Computed values

ZnCd₅SeTe₅ in P3m1, no. 156, Br_Te (site 4 of 5), substituted fraction x = 1/15
functional: r2SCAN
remark: doubtful
theoretical widest band gap in the vicinity of the Fermi level: 0.839 eV

Hf₃NbO₈ (hafnium niobium oxide) in Pmm2, no. 25, neutral Hᵢ, 24-atom cell, chemical potentials of the pure elements
functional: PBE
E_form: 0.5 eV

Sb2SeTe2 in R3m, sheet, 1 layer
functional: rev-vdW-DF2
m_h* (harmonic average over directions): 0.325 m₀

HfO₂ (hafnium oxide) in P-3m1, no. 164, free-standing 2D crystal, number of layers: 3
functional: HSE06@PBE
ionization potential: 9.1 eV

La₃NbO₇ (lanthanum niobium oxide) in Cmcm, no. 63
functional: PBE
remark: doubtful: it includes the strain energy of another functional's geometry
formation energy from the elements: -3.3 eV atom⁻¹

fcc Ni(111) surface, film 10.2 angstroms in thickness
functional: WC
net magnetization: 0.6 μ_B/atom

ordered Ge₀.₂₅Si₀.₇₅ in P-4m2, no. 115
functional: PBEsol
cell volume per atom: 21 Å³/atom

InS in P-6m2, sheet, 2 layers
functional: LDA
cleaving energy: 0.2 J/m2